When Ca on Ga's site in Ga7AlAs8 (F-43m) (an ordered alloy, on the 24g site with 4 As neighbours at a mean 2.46 Å, with the pure elements as reservoirs) is calculated with r²SCAN with HSE06 band edges (remark: not checked against measurements), the defect formation enthalpy with the Fermi energy at midgap is 0.30 eV and the equilibrium charge state for a mid-gap Fermi level is -1 e.
We ran r²SCAN ΔSCF on r²SCAN+rVV10 geometries on an N atom (in NH; bonded to H, and to 2 Ge of the surface) of reacted NH (inserted into a surface Ge-Ge bond) on p(2×2) asymmetric-dimer reconstruction of clean Ge(100) (surface coverage 0.78 nm⁻²) (remark: not checked against measurements; other products may be lower) and found that its nitrogen 1s core-electron binding energy shift (ΔCEBE) from N bonded to 3 H in gaseous NH3 is -3.66 eV, its initial-state contribution to the nitrogen 1s chemical shift from nitrogen with 3 bonded hydrogen neighbours in NH3 vapour is 1.01 eV and its screening term in ΔE_B(N 1s) relative to N bound to 3 H in NH3(g) is -4.67 eV.